DFT results

rhombohedral As(0001) deposited on tetragonal HgCdTe$_{2}$(001) [zincblende (100)] by r2SCAN+rVV10 (remark: this method failed a lab check: work of separation) -> work of separation W$_{sep}$ 0.28 J m⁻²
tetragonal CuAlTe$_{2}$(110) on top of cubic CdSe(110) by r2SCAN+rVV10 -> valence band lineup (CuAlTe$_{2}$ measured from CdSe) 1.14 eV
crystalline W$_{3}$Hf deposited on ZrO$_{2}$, with 2 O/nm² at the interface by r2SCAN with HSE06 band edges (remark: a learned potential made the glass; doubtful) -> hole Schottky barrier 3.917 eV
P42/mnm TaO2(100) on Pmc21 AlGaN2(100) [wurtzite (11-20)] by r2SCAN+rVV10 with HSE06 band edges (remark: this method failed a lab check: a barrier's change between two metals on one substrate) -> electron Schottky barrier 1.31 eV, hole Schottky barrier 3.08 eV
Hf$_{0.9}$Sc$_{0.1}$O$_{1.95}$/4H-SiC stack by dielectric-dependent PBE0 (remark: a learned potential made the glass) -> calculated band gap of the dielectric 6.060 eV
tetragonal CrO$_{2}$(100) deposited on hexagonal SrAg$_{5}$(10$\bar{1}$0) by r2SCAN+rVV10 -> work of separation W$_{sep}$ 2.76 J m⁻², minimum interfacial distance 2.32 angstrom, contact potential difference Φ(CrO$_{2}$) − Φ(SrAg$_{5}$) 3.49 eV
C2/m NbSb2(10-1) on P6/mmm NbAu2(10-10) by r2SCAN+rVV10 -> work of separation W$_{sep}$ 2.71 J m⁻², minimum interfacial distance 2.71 angstrom, contact potential difference Φ(NbSb$_{2}$) − Φ(NbAu$_{2}$) 0.81 eV
(110)-oriented WSi$_{2}$ contact on (001)-oriented silicon, with aluminum substituted for silicon at the interface, 1.12×10¹⁴ cm⁻² by HSE06 (remark: an idealized interface; the same calculation in r2SCAN failed its lab check) -> electron barrier height 0.75 eV, Φ$_{Bp}$ 0.40 eV
cubic ThSe(100) deposited on tetragonal HfSiO$_{4}$(110) by r2SCAN+rVV10 -> minimum interfacial distance 2.34 angstrom, interfacial dipole -1.16 eV
P4/mmm FePt(100) on P63/mmc BN(0001) by r2SCAN+rVV10 (remark: this method failed a lab check: work of separation) -> work of separation W$_{sep}$ 0.70 J m⁻²
NiAl(110) on Ta$_{2}$Si(101) (CuAl2 structure) by r2SCAN+rVV10 -> work of separation W$_{sep}$ 3.74 J m⁻², work of adhesion (limited to the metal's work of cohesion) 3.74 J m⁻², interfacial distance 1.76 angstrom
cubic ZrC(100) deposited on tetragonal MgGeP$_{2}$(110) by r2SCAN+rVV10 (remark: this method failed a lab check: work of separation) -> work of separation W$_{sep}$ 1.38 J m⁻²
TiN(001) on Li$_{2}$O(111) (antifluorite structure) by r2SCAN+rVV10 (remark: this method failed a lab check: a work of adhesion's change between two substrates) -> work of separation W$_{sep}$ 0.81 J m⁻², work of adhesion (limited to the metal's work of cohesion) 0.81 J m⁻², angle of contact 123 °
crystalline TaAlN$_{2}$ deposited on Al$_{2}$O$_{3}$, with 7 O/nm² at the interface by r2SCAN (remark: a learned potential made the glass; this method failed its lab check) -> effective work function 4.405 eV
trigonal BaMg$_{2}$P$_{2}$(0001) on top of cubic La$_{2}$O$_{3}$(110) by r2SCAN+rVV10 with HSE06 band edges -> valence band lineup (BaMg$_{2}$P$_{2}$ measured from La$_{2}$O$_{3}$) 2.40 eV, conduction band lineup (BaMg$_{2}$P$_{2}$ measured from La$_{2}$O$_{3}$) -0.75 eV
Hf$_{x}$Zr$_{1-x}$O$_{2}$ (x = 0.6)/InGaAs$_{2}$ stack by r2SCAN with hybrid band edges, after melting in r2SCAN (remark: this method failed its lab check) -> ΔE$_{c}$ (Hf$_{0.6}$Zr$_{0.4}$O$_{2}$ relative to InGaAs$_{2}$) 2.59 eV, ΔE$_{v}$ (barrier for holes) 2.687 eV